B2MoSc (Pmc2_1, no. 26)
functional: r²SCAN
unscreened free-carrier plasma energy ħω_p: 4.41 eV
lowest unscreened intraband plasma energy over electric-field directions: 2.26 eV
lowest plasmon energy ħω_pl: 20.71 eV
solar absorptance of an opaque sample: 48 %
T_vis of a 10 nm film: 24 %
spectral extent of optical hyperbolicity: 0.80 eV

InMg5Rh6 (Immm, no. 71)
functional: r²SCAN
unscreened free-carrier plasma energy ħω_p: 6.23 eV
lowest plasmon energy ħω_pl: 15.20 eV
LSPR quality factor −ε′/ε″ (λ = 633 nm): 0.34
solar absorptance of an opaque sample: 34 %
T_vis of a 10 nm film: 33 %
spectral extent of optical hyperbolicity: 0.00 eV